Calculated properties

r²SCAN+DMFT at 600 K with a fixed double counting, paramagnetic, with an assumed rate for phonons gives Fe4Al3Ge [P4/mmm] (remark: with mostly assumed scattering) a dc resistivity ρ at T = 600 K (DMFT) of 34 μΩ·cm. DFT-r2SCAN predicts that LiC6 [P63/mmc] has a B_0 of 160 GPa. When BAs (F-43m) is measured, the density is 5.22 g/cm³. DFT-r2SCAN predicts that BAs [P42/mnm] has a mass per unit volume of 4.92 g cm⁻³, a formation energy ΔE_cp relative to the most competing phases of 154 meV/atom and an E_coh of 4.50 eV atom⁻¹. DFT-HSE06 gives anatase HfO2 [I41/amd] a net magnetization of 0.00 μB per atom. DFT-r2SCAN predicts that a HfAlCN(01-12) slab [P3m1] has a γ_surf of 1.89 J m⁻². DFT-r2SCAN gives Sc2InS4 [C2/m] a net magnetization of 0.00 μB per atom. DFT-HSE06 gives Na2Sn2S3 [Cm] a calculated band gap of 1.92 eV. DFT-HSE06 gives ordered Mg0.25Zn0.75BeTe2 [P-4] an average volume per atom of 26.0 Å³ per atom. DFT-r2SCAN gives the (001) surface of Zr9S [Fddd] a γ_surf of 1.45 J m⁻². DFT-r2SCAN predicts that a Hf3Ta2Si3B(10-10) slab [P63/mcm] has a work function of 4.75 eV. DFT-PBEsol predicts that a ScW2C3(20-21) slab [P63/mmc] has a γ_surf of 3.05 J m⁻². DFT-HSE06 gives PbSc2Te4 [Pnma] a calculated E_g (direct) of 1.43 eV, a calculated band-gap energy (incl. SOC) of 0.88 eV, a mass per unit volume of 6.24 g cm⁻³ and a formation energy ΔE_cp relative to the most competing phases of 25 meV/atom.